Simulation summary

SnCl3 (R-3c, rhombohedral) was studied in r2SCAN+rVV10, where its magnetic moment per atom equals 0.00 Bohr magnetons per atom. Within HSE06, CsScTe2 (R-3m, rhombohedral) is found to have a magnetic moment per atom of 0.00 Bohr magnetons per atom. Within r2SCAN, Ba9Pb16Zr8O25Se2S14 (I4/mmm, tetragonal) is found to have a magnetic moment per atom of 0.00 Bohr magnetons per atom. Within HSE06, osarsite (OsAsS) (P21/c) is found to have a magnetic moment per atom of 0.00 Bohr magnetons per atom. ZnIn2SnO6 (R3) was studied in HSE06, where its magnetic moment per atom equals 0.00 Bohr magnetons per atom. Li2CuSi2 (I4_1/amd, tetragonal) was studied in r2SCAN, where its magnetic moment per atom equals 0.00 Bohr magnetons per atom. calcium ferrite-type CaAl2O4 (Pnma) was studied in r2SCAN, where its magnetic moment per atom equals 0.00 Bohr magnetons per atom. LiNiPdSb (P4/nmm, tetragonal) was studied in r2SCAN, where its magnetic moment per atom equals 0.00 Bohr magnetons per atom. Within r2SCAN+U, CaVP4O12 (C2/c, monoclinic) (remark: the magnetic order is undecided) is found to have a magnetic moment per atom of 0.17 Bohr magnetons per atom. BaPd2Al2 (I4/mmm, tetragonal) was studied in r2SCAN, where its magnetic moment per atom equals 0.00 Bohr magnetons per atom. Within r2SCAN, LiOCN (R3m) is found to have a magnetic moment per atom of 0.00 Bohr magnetons per atom. Within r2SCAN, Ti2Ge (P-62m) is found to have a magnetic moment per atom of 0.00 Bohr magnetons per atom. Within revTPSS, Ca5YPbCBiO (Pmmm, orthorhombic) is found to have a magnetic moment per atom of 0.00 Bohr magnetons per atom. Within r2SCAN+rVV10, Ti3Ru3SiP2 (P-62m, hexagonal) is found to have a magnetic moment per atom of 0.00 Bohr magnetons per atom. Ba3GaS4Cl (Pnma, orthorhombic) was studied in r2SCAN, where its magnetic moment per atom equals 0.00 Bohr magnetons per atom. CuScSe2 (P3m1, trigonal) was studied in HSE06, where its magnetic moment per atom equals 0.00 Bohr magnetons per atom. Within r2SCAN, sodium bismuth sulfide (R-3m, rhombohedral) is found to have a magnetic moment per atom of 0.00 Bohr magnetons per atom. KBa3Zr2Nb2O12 (P-4m2, tetragonal) was studied in r2SCAN, where its magnetic moment per atom equals 0.00 Bohr magnetons per atom. rubidium metaphosphate (P-42_1c, tetragonal) was studied in r2SCAN, where its magnetic moment per atom equals 0.00 Bohr magnetons per atom. Within r2SCAN, CdGa2SnN4 (Pmn21) is found to have a magnetic moment per atom of 0.00 Bohr magnetons per atom. Within r2SCAN, GeSi2 (R-3m, rhombohedral) is found to have a magnetic moment per atom of 0.00 Bohr magnetons per atom. Within r2SCAN, KBaMn3GaAs4 (P2, monoclinic) (remark: the magnetic order is undecided) is found to have a magnetic moment per atom of 0.50 Bohr magnetons per atom. Within r2SCAN, Ti2VTc (Fm-3m, cubic) is found to have a magnetic moment per atom of 0.00 Bohr magnetons per atom. Within r2SCAN+U+rVV10, NbMoO2F6 (C2, monoclinic) is found to have a magnetic moment per atom of 0.00 Bohr magnetons per atom. TiFeRuSi (P4/nmm, tetragonal) was studied in r2SCAN, where its magnetic moment per atom equals 0.00 Bohr magnetons per atom. Cd3MnO4 (Cmmm, orthorhombic) was studied in r2SCAN+U, where its magnetic moment per atom equals 0.00 Bohr magnetons per atom. thionyl fluoride (P2_12_12_1, orthorhombic) was studied in optB86b-vdW, where its magnetic moment per atom equals 0.00 Bohr magnetons per atom. Sb4AsTe4 (P-3m1, trigonal) was studied in vdW-DF-cx, where its magnetic moment per atom equals 0.00 Bohr magnetons per atom. Within r2SCAN+U, LiCu3Ti2O6 (C2/m, monoclinic) is found to have a magnetic moment per atom of 0.00 Bohr magnetons per atom. Within r2SCAN, La2NbIr3Be12 (P6/mmm, hexagonal) is found to have a magnetic moment per atom of 0.00 Bohr magnetons per atom. In3SiO6 (Cmc2_1, orthorhombic) was studied in r2SCAN, where its magnetic moment per atom equals 0.00 Bohr magnetons per atom. Al2CS (I-42d) was studied in r2SCAN, where its magnetic moment per atom equals 0.00 Bohr magnetons per atom.